Simulation summary

Calculations on YPtSn2 (Cmcm) with r2SCAN yield a ρλ product along the least favorable axis of 50.6 ×10⁻¹⁶ Ω m².
Calculations on Mg<sub>5</sub>Ag (R32, No. 155) with r2SCAN yield a width of the hyperbolic region of 0.00 eV and a mean imaginary dielectric constant ε₂ due to interband transitions at wavelengths of 800 to 2500 nm of 52.
Calculations on Ba2U3S9 (C2/c) with r²SCAN+rVV10 yield an occupation n_5p per Ba atom of 6.0, a barycentre of the filled part of the Ba 5p band referenced to the valence band edge E<sub>v</sub> of -12.79 eV, an occupation n_6d per U atom of 2.6, an occupation n_5f per U atom of 2.8, a barycentre of the filled part of the U 5f band referenced to the valence band edge E<sub>v</sub> of -1.28 eV and an occupation n_3p per S atom of 4.6.
Calculations on Y<sub>3</sub>PdAg<sub>2</sub> (P4/mmm, No. 123) with r2SCAN yield a ⟨V<sub>Bader</sub>⟩(Y) of 16.6 Å3, a ⟨V<sub>Bader</sub>⟩(Pd) of 28.9 Å3 and a ⟨V<sub>Bader</sub>⟩(Ag) of 29.7 Å3.
Calculations on BaCuAgSn<sub>2</sub> (I-4m2, No. 119) with r2SCAN yield an unscreened Drude plasma frequency ħω_p of 5.15 eV, a minimum unscreened plasma energy over polarizations of 4.76 eV, a lowest plasmon frequency of 11.59 eV, a solar absorptance at zero transmittance of 46 %, a VLT (10 nm film) of 31 % and a width of the hyperbolic region of 0.00 eV.
Calculations on Y<sub>10</sub>RhAl<sub>3</sub> (P6<sub>3</sub>/mmc, No. 194) with r2SCAN yield a mean Bader effective charge Q<sub>B</sub> of Y of 0.98 e, a mean Bader effective charge Q<sub>B</sub> of Rh of -3.01 e and a mean Bader effective charge Q<sub>B</sub> of Al of -1.99 e.
With r2SCAN, we obtain for AgAuF4 (I4/mcm) an electron band mass of 1.90 m0.
With r²SCAN+rVV10, we obtain for CsBaTaS<sub>4</sub> (P2<sub>1</sub>/m, No. 11) an elastic constant C<sub>46</sub> of -2.4 GPa.
With r2SCAN, we obtain for AcB<sub>2</sub>O<sub>4</sub>Br (P-1, No. 2) an occupation n_6d per Ac atom of 1.1, a barycentre of the filled part of the Ac 6d band referenced to the valence band edge E<sub>v</sub> of -3.16 eV, an occupation n_5f per Ac atom of 0.4, a barycentre of the filled part of the Ac 5f band referenced to the valence band edge E<sub>v</sub> of -2.72 eV, an occupation n_2p per B atom of 1.1 and a barycentre of the filled part of the B 2p band referenced to the valence band edge E<sub>v</sub> of -6.06 eV.
With r²SCAN+rVV10, we obtain for LaZnBi<sub>2</sub> (P4/nmm, No. 129) a 400–700 nm absorption cross section per volume of a sphere in water in the small-particle limit of 11 μm²/μm³ and a 700–1350 nm absorption cross section per volume of a sphere in water in the small-particle limit of 4.5 μm²/μm³.
With r2SCAN, we obtain for Li2Tm3Ge3 (Cmcm) an occupation n_5d per Tm atom of 2.0, an E<sub>F</sub>-referenced center of mass of the occupied Tm 5d partial DOS of -2.31 eV, an occupation n_4s per Ge atom of 1.4, an E<sub>F</sub>-referenced center of mass of the occupied Ge 4s partial DOS of -8.56 eV, an occupation n_4p per Ge atom of 3.3 and an E<sub>F</sub>-referenced center of mass of the occupied Ge 4p partial DOS of -2.36 eV.
Calculations on K<sub>2</sub>Pd(CO<sub>3</sub>)<sub>2</sub> (C2/m, No. 12) with r2SCAN yield an E<sub>f</sub> of -1.6 eV atom⁻¹.